DFT results

* reaction Ir(EtCp)(chd)* → Ir(EtCp)* + chd* on Ir(111) precovered with 5.6 CO per nm², 1.61 nm² cell, chd: 1,3-cyclohexadiene: r²SCAN+rVV10//rev-vdW-DF2 (remark: the same calculation in rev-vdW-DF2 missed its lab check on clean surfaces' barriers; the barrier may be too high, as the path starts above the reactants' lowest state; DFT didn't follow the whole path) activation energy from the adsorbed reactant 1.39 eV
* HfO$_{2}$ (Pca2$_{1}$), polar orthorhombic, axes b < c < a, shear on the (001) plane along [100], other stress components relaxed: DFT-PBEsol true stress in shear at 8.3% strain 6.19 GPa, true stress in shear at 8.8% strain 5.44 GPa
* α-cristobalite SiO2(101) with 4.9 single silanols per nm², reaction O-VO(OiPr)2* + H2O → O-VO(OH)(OiPr)* + iPrOH (co-reactant's ligand exchange; following O-H* + VO(OiPr)3 → O-VO(OiPr)2* + iPrOH; the grafted V is bonded to one O of the surface), 1.63 nm² cell: RPBE//r²SCAN+rVV10 (remark: not checked against measurements; the reference surface relaxed to a lower form) adsorption energy prior to reaction, negative for binding -0.35 eV, net reaction energy including product desorption, from separated reactants to separated products 0.05 eV, reaction energy from separated reactants to separated products, best site found -0.02 eV, E(adsorbed products) − E(separated reactants), before desorption -0.11 eV, product desorption energy 0.16 eV
* amorphous mixed oxide of indium, gallium and zinc in the atomic proportions 1:3:6, O atom (bonded to 1 In, 1 Ga and 1 Zn at 1.82 to 2.12 Å) (the higher in coupling of 2 such), defect-free quenched configuration #8: DFT-r2SCAN (remark: such values missed their lab check; a learned potential made the glass) ¹⁷O QCC (C_Q) 3.94 MHz, quadrupole asymmetry parameter η 0.38
* indium gallium oxide (amorphous, 1 In per 2 Ga), O atom (bonded to 1 In and 2 Ga; 2.98 Å from the defect) at an O vacancy (charge +2; the missing O was bonded to 2 In and 1 Ga; nearest metals Ga at 2.1 Å, In at 2.2 Å, In at 2.4 Å, Ga at 2.9 Å and Ga at 3.4 Å): DFT-r2SCAN (remark: such values missed their lab check; a learned potential made the glass) ¹⁷O QCC (C_Q) 6.19 MHz, quadrupole asymmetry parameter η 0.43
* one Mn adatom at the triangular-microfaceted B step of the Pt(111) surface: r²SCAN+rVV10 (remark: this method missed its lab check on metal adatoms; the slab's magnetism may be an artefact) adsorption energy at the step foot, relative to the free atom (negative = bound) -4.908 eV
* pristine Ru(0001), C atom (bonded to H, 2 C and Mo; C-C 1.47 to 1.48 Å, C-Mo 2.23 Å) of intact adsorbed Mo(C6H6)2, adsorbed at a surface density of 0.99 × 10¹⁴ per cm²: RPBE ΔSCF on r²SCAN+rVV10 geometries (remark: not checked against measurements; partly dissociated, with a bond stretched by over 18%; at best metastable, as a reacted form is lower) core-level C 1s binding-energy shift (relative to C bonded to H, 2 C and Mo in gaseous Mo(C6H6)2, after adding the adsorbate-free surface's work function) -1.30 eV
* pristine Rh(111), N atom (in CH3N; bonded to C, and to 3 Rh of the surface) of the adsorbed product of the step NMe2* → NMe* + CH3* (earlier: NMe2 is adsorbed alone), adsorbed at a surface density of 1.01 × 10¹⁴ per cm²: r²SCAN ΔSCF on r²SCAN+rVV10 geometries (remark: its lab check passed, but had no case like this; the product may have lower forms) N 1s core-level binding energy relative to E$_{F}$ (calibrated against one experimental peak) 397.99 eV
* indium zinc oxide (amorphous, 5 In per 1 Zn), O atom (neighbours In at 2.18 Å (which has 6 O), In at 2.25 Å (6 O), In at 2.25 Å (7 O), In at 2.28 Å (6 O)), undefected host, quenched structure no. 6, broadening width 1 eV, energies corrected to reproduce the experimental peak in ZnO: LAK with a full core hole on r²SCAN geometries (remark: not checked against measurements; a learned potential made the glass) O K-edge XAS peak cross-section (1st of 3 peaks) 1.34 Mb, O K-edge absorption cross section at the 2nd of 3 peaks 0.59 Mb, σ$_{peak}$ (O K-edge XAS, peak 3 of 3) 0.52 Mb
* amorphous mixed oxide of indium, gallium and zinc in the atomic proportions 1:3:2, O atom (neighbours Ga at 1.82 Å (which has 4 O), Zn at 2.04 Å (4 O), In at 2.07 Å (5 O)), undefected host, quenched structure no. 7, broadening width 1 eV, energies corrected to reproduce the experimental peak in ZnO: r²SCAN with half a core hole (remark: such values missed their lab check; a learned potential made the glass) photon energy at which the O K-edge absorption cross section first reaches 0.25 Mb 531.57 eV, normalized first moment of the O K-edge XAS spectrum over 528–548 eV 538.91 eV, O K-edge XANES peak energy (peak 1 of 4) 534.0 eV, O K-edge NEXAFS peak energy (2nd peak out of 4) 537.1 eV, hν at O K-edge XAS peak 3 of 4 539.5 eV, photon energy of the 4th of 4 absorption maxima at the oxygen K edge 546.1 eV
* amorphous In-Zn oxide (In:Zn = 2:1), O atom (neighbours In at 2.06 Å (which has 5 O), In at 2.18 Å (6 O), In at 2.19 Å (5 O), In at 2.25 Å (5 O); 2.39 Å from the defect) at an O vacancy holding two H (charge 0; as two H on metals; the missing O was bonded to 4 In; nearest metals In at 1.9 Å, In at 2.1 Å, In at 2.4 Å, In at 2.6 Å and In at 3.4 Å): DFT-r2SCAN (remark: such values missed their lab check; a learned potential made the glass) ¹⁷O QCC (C_Q) 1.98 MHz, quadrupole asymmetry parameter η 0.45
* OH/H$_{2}$O-terminated GaN(0001) in a 3:1 ratio over all outermost Ga atoms, reaction O-H* + WF6 → O-WF5* + HF (first ligand exchange), A = 1.05 nm² per surface cell: r²SCAN+rVV10 (remark: not checked against measurements; other bonds change too; the polar slab has an unscreened field) adsorption energy prior to reaction, negative for binding -1.71 eV, net reaction energy including product desorption, from separated reactants to separated products -0.72 eV, E(adsorbed products) − E(separated reactants), before desorption -1.30 eV, product desorption energy 0.57 eV